DFT results

At the DFT (r2SCAN) level, TiBi₂ (Fddd, No. 70) shows a nearest-neighbour Ti–Ti distance of 2.94 Å and a Ti–Bi nearest-neighbor distance of 2.95 Å.
At the DFT (r2SCAN) level, Y3TaN4 (Cmmm) shows a Ta–N nearest-neighbor distance of 2.20 Å and an Y–N nearest-neighbor distance of 2.37 Å.
According to r2SCAN+U+rVV10, (H₃O)Fe(AsF₆)₂F (Pnma, No. 62) has a H–O nearest-neighbor distance of 0.98 Å, a H–F nearest-neighbor distance of 1.63 Å, an As–F nearest-neighbor distance of 1.71 Å and a Fe–F nearest-neighbor distance of 1.91 Å.
According to DFT (r2SCAN), CsMg₂Zn₂P₃ (Pmmm, No. 47) has a Zn–P nearest-neighbor distance of 2.40 Å, a Mg–P nearest-neighbor distance of 2.51 Å and a Cs–P nearest-neighbor distance of 3.81 Å.
At the r2SCAN+rVV10 level, Cu₃SbTe₄ (Pmn2₁, No. 31) shows a Cu–Te nearest-neighbor distance of 2.53 Å and a Sb–Te nearest-neighbor distance of 2.82 Å.
At the DFT (r2SCAN) level, Sc₃Mg₂ (R-3m, No. 166) shows a nearest-neighbour Sc–Sc distance of 3.20 Å and a Sc–Mg nearest-neighbor distance of 3.23 Å.
At the DFT (r2SCAN) level, Gd₃IrGa₂AlGe₂ (Amm2, No. 38) shows an Ir–Al nearest-neighbor distance of 2.61 Å, an Ir–Ga nearest-neighbor distance of 2.67 Å, an Al–Ge nearest-neighbor distance of 2.77 Å and a Gd–Ir nearest-neighbor distance of 2.88 Å.
According to DFT (r2SCAN), Sc₆NiRu₅ (Immm, No. 71) has a Sc–Ru nearest-neighbor distance of 2.74 Å and a Sc–Ni nearest-neighbor distance of 2.77 Å.
According to DFT (r2SCAN), BaVS₃ (Pnma, No. 62) has a V–S nearest-neighbor distance of 2.14 Å and a Ba–S nearest-neighbor distance of 3.24 Å.
According to DFT (r2SCAN), Ti₂Rh₃Zn₂ (C2/m, No. 12) has a Ti–Rh nearest-neighbor distance of 2.53 Å, a nearest-neighbour Zn–Zn distance of 2.54 Å and a Rh–Zn nearest-neighbor distance of 2.60 Å.
According to DFT (r2SCAN), LiPdPtGa (I-4m2, No. 119) has a Li–Pd nearest-neighbor distance of 2.61 Å, a Li–Pt nearest-neighbor distance of 2.61 Å and a Pd–Ga nearest-neighbor distance of 2.61 Å.
At the DFT (r2SCAN) level, La₄Ni₂InB₆ (R-3m, No. 166) shows a nearest-neighbour B–B distance of 1.79 Å, a Ni–B nearest-neighbor distance of 2.12 Å, a La–B nearest-neighbor distance of 2.82 Å and a Ni–In nearest-neighbor distance of 2.98 Å.
According to r2SCAN+U, BaTaV₂O₈ (P1, No. 1) has a V–O nearest-neighbor distance of 1.64 Å, a Ta–O nearest-neighbor distance of 1.89 Å and a Ba–O nearest-neighbor distance of 2.80 Å.
According to r2SCAN+rVV10, PbAm₃I₈ (P3m1, No. 156) has an Am–I nearest-neighbor distance of 3.22 Å and a Pb–I nearest-neighbor distance of 3.24 Å.
According to r2SCAN+rVV10, AgGa₄S₇ (Pmn2₁, No. 31) has a Ga–S nearest-neighbor distance of 2.25 Å and an Ag–S nearest-neighbor distance of 2.42 Å.
At the r2SCAN+rVV10 level, K₂Sc₂NpS₆ (C2/m, No. 12) shows a Sc–S nearest-neighbor distance of 2.60 Å, a Np–S nearest-neighbor distance of 2.68 Å and a K–S nearest-neighbor distance of 3.13 Å.
At the r2SCAN+rVV10 level, HgPuI₃ (P-1, No. 2) shows a Pu–I nearest-neighbor distance of 3.08 Å and a nearest-neighbour Hg–Hg distance of 3.21 Å.
At the DFT (r2SCAN) level, Mg₂MnPd₆ (P4₂/mnm, No. 136) shows a Mn–Pd nearest-neighbor distance of 2.61 Å and a Mg–Pd nearest-neighbor distance of 2.67 Å.
According to r2SCAN+U, Ca₂CeVO₆ (P2₁/c, No. 14) has a V–O nearest-neighbor distance of 1.88 Å, a Ce–O nearest-neighbor distance of 2.19 Å and a Ca–O nearest-neighbor distance of 2.35 Å.
According to DFT (r2SCAN), Ti2Rh5Ir (Amm2) has a Rh–Ir nearest-neighbor distance of 2.68 Å, a nearest-neighbour Rh–Rh distance of 2.68 Å, a Ti–Rh nearest-neighbor distance of 2.68 Å and a Ti–Ir nearest-neighbor distance of 2.69 Å.
At the r2SCAN+rVV10 level, LaY₂Sb₂ (P4/mbm, No. 127) shows an Y–Sb nearest-neighbor distance of 3.16 Å and a La–Sb nearest-neighbor distance of 3.24 Å.
According to DFT (r2SCAN), Y₂Ru₂Zn₁₅ (R-3m, No. 166) has a nearest-neighbour Zn–Zn distance of 2.51 Å, a nearest-neighbour Ru–Ru distance of 2.55 Å and an Y–Ru nearest-neighbor distance of 2.99 Å.
At the DFT (r2SCAN) level, Mg₃TaRh₄ (Pmmm, No. 47) shows a Ta–Rh nearest-neighbor distance of 2.58 Å and a Mg–Rh nearest-neighbor distance of 2.63 Å.
According to r2SCAN+rVV10, C₁₆H₁₃Br₂ClN₂O₃ (P2₁, No. 4) has a C–Br nearest-neighbor distance of 1.90 Å.
According to DFT (r2SCAN), VMo₈ (I4/mmm, No. 139) has a V–Mo nearest-neighbor distance of 2.70 Å and a nearest-neighbour Mo–Mo distance of 2.71 Å.
According to DFT (r2SCAN), SrAg₆Sb₂ (P4/mmm, No. 123) has an Ag–Sb nearest-neighbor distance of 2.80 Å, a nearest-neighbour Ag–Ag distance of 2.85 Å and a Sr–Sb nearest-neighbor distance of 3.57 Å.
At the r2SCAN+rVV10 level, Ga₃AsTeSe₂ (Cm, No. 8) shows a Ga–Se nearest-neighbor distance of 2.33 Å, a Ga–As nearest-neighbor distance of 2.44 Å and a Ga–Te nearest-neighbor distance of 2.61 Å.
At the DFT (r2SCAN) level, K2TeClF5 (P21/c) shows a Te–F nearest-neighbor distance of 1.91 Å, a K–F nearest-neighbor distance of 2.64 Å and a K–Cl nearest-neighbor distance of 3.08 Å.
At the DFT (r2SCAN) level, CrMn2 (P-3m1) shows a Cr–Mn nearest-neighbor distance of 2.66 Å.
According to DFT (r2SCAN), Sr₂Ag₂Al (C2/m, No. 12) has an Ag–Al nearest-neighbor distance of 2.67 Å and a Sr–Ag nearest-neighbor distance of 3.27 Å.
At the r2SCAN+U level, MgV₄O₄(PO₄)₄ (P-1, No. 2) shows a P–O nearest-neighbor distance of 1.51 Å, a V–O nearest-neighbor distance of 1.66 Å and a Mg–O nearest-neighbor distance of 2.00 Å.
According to DFT (r2SCAN), Ag₂SbPS₄ (Cm, No. 8) has a P–S nearest-neighbor distance of 2.09 Å, an Ag–P nearest-neighbor distance of 2.39 Å, an Ag–S nearest-neighbor distance of 2.39 Å and a Sb–S nearest-neighbor distance of 2.48 Å.